crystal	space group	system	functional	remark	net p spin on the atom (in its PAW sphere) [electrons]
α-Al2O3	R-3c	interstitial H next to interstitial H, charge +1, spin 1/2, about C1 symmetry, nucleus: O with 4 Al at 1.88 to 2.01 Å and 1 H at 1.93 Å, 1.93 Å from the atom with the most spin	HSE	this charge is never the stable one	0.052
α-quartz SiO2	-	V_{Si} defect, charge -3, spin 1/2, about C1 symmetry, nucleus: O with 1 Si at 1.61 Å, with the most spin	HSE	HSE06, which gave the structure, may spread the hole too far	0.554
rutile GeO2	P42/mnm	vacancy of O, charge +1, spin 1/2, about C2v symmetry, nucleus: O with 3 Ge at 1.88 to 1.91 Å, 1.88 Å from the atom with the most spin, mean of 2 alike	HSE	this charge is never the stable one	0.017
ZnO	-	N_{O} defect, charge +1, spin 1, about C1 symmetry, nucleus: N with 4 Zn at 2.01 to 2.25 Å, part of the defect and with the most spin	HSE	this charge is never the stable one	0.950
InGaZnO4	P2/m, monoclinic	Ga_{Zn}-O_{i} associate, Ga and Zn ordered in rows, charge 0, spin 1/2, about C1 symmetry, nucleus: O with 2 Ga at 1.82 to 1.88 Å and 1 Zn at 2.05 Å, 2.42 Å from the atom with the most spin	HSE	this charge is never the stable one	0.028
anatase TiO2	-	Cu_{Ti} defect, charge +1, spin 2, about Cs symmetry, nucleus: O with 2 Ti at 1.91 to 1.93 Å and 1 Cu at 1.94 Å, 1.94 Å from the atom with the most spin	HSE	a lower, rearranged state exists	0.112
monoclinic HfO2	P21/c, monoclinic	Al_{Hf}-V_{O} associate, charge 0, spin 1/2, on the O site with 3 Hf at a mean 2.08 Å, about C1 symmetry, nucleus: O with 1 Al at 1.91 Å and 2 Hf at 2.03 to 2.05 Å, 3.69 Å from the atom with the most spin	HSE	-	0.012
beta-Si3N4	P63/m	Ge on Si's site next to interstitial H, charge 0, spin 1/2, about Cs symmetry, nucleus: N with 3 Si at 1.75 to 1.77 Å, 2.47 Å from the atom with the most spin	HSE	this charge is never the stable one	0.052
ordered Hf0.5Zr0.5O2	Pc, monoclinic	V_{O}-V_{Zr} associate, polar orthorhombic phase, Hf and Zr in alternate (001) planes, charge -1, spin 1/2, on the O site with 1 Hf and 2 Zr at a mean 2.11 Å, about C1 symmetry, nucleus: O with 2 Hf at 2.04 to 2.14 Å and 1 Zr at 2.07 Å, 2.73 Å from the atom with the most spin	HSE	this charge is never the stable one	0.013
sinoite (Si2N2O)	-	P_{Si} defect, charge 0, spin 1/2, about C1 symmetry, nucleus: N with 2 Si at 1.71 Å and 1 P at 1.81 Å, 1.81 Å from the atom with the most spin	HSE	this charge is never the stable one	0.125
monoclinic ZrO2	P21/c	vacancy of Zr, charge -3, spin 1/2, about C1 symmetry, nucleus: O with 2 Zr at 2.06 to 2.12 Å and 1 O at 2.20 Å, with the most spin	HSE	this charge is never the stable one	0.651
β-Ga2O3	C2/m	vacancy of O, charge +1, spin 1/2, on the O site with 3 Ga at a mean 1.91 Å, about Cs symmetry, nucleus: O with 4 Ga at 1.92 to 2.09 Å, 4.23 Å from the atom with the most spin	HSE	this charge is never the stable one	0.010
wurtzite GaN	P63mc	B on Ga's site next to a vacancy of Ga, charge 0, spin 3/2, about C1 symmetry, nucleus: N with 3 Ga at 1.92 to 1.94 Å, 3.91 Å from the atom with the most spin	HSE	-	0.519
bixbyite In2O3	-	Ca_{In} defect, charge 0, spin 1/2, on the In site with 6 O at a mean 2.18 Å, about C1 symmetry, nucleus: O with 4 In at 2.13 to 2.29 Å, 2.73 Å from the atom with the most spin	HSE	a lower, rearranged state exists	0.083